Simulation summary

Compound & Symmetry & System & Method & Remark & Spin-spin contribution to the zero-field splitting D [MHz] & Magnitude of the spin-spin contribution to the fine-structure parameter E [MHz] \\
\hline
c-BN & - & $\mathrm{V_{B}}$-$\mathrm{H_{i}}$ associate, charge 0, spin 1, about C3v symmetry & DD-PBE0 on HSE06 geometries & such values missed their lab check; not corrected for spin contamination & 3673 & 0.00 \\
cubic diamond (C) & - & $\mathrm{Be_{C}}$-$\mathrm{V_{C}}$ associate, charge -2, spin 1, about C3v symmetry & DD-PBE0 on HSE06 geometries & such values missed their lab check; not corrected for spin contamination & 2803 & 0.00 \\
4H-CSi & P6$_{3}$mc, #186 & $\mathrm{S_{C}}$-$\mathrm{V_{Si}}$ associate, 4H polytype, charge +1, spin 3/2, on the hexagonal site of Si and the quasi-cubic site of C, about Cs symmetry & PBEsol on HSE06 geometries & such values missed their lab check; a state with opposed spins is lower; the ground state is unsure; not corrected for spin contamination; values under 150 MHz may be the supercell's & 931 & 11 \\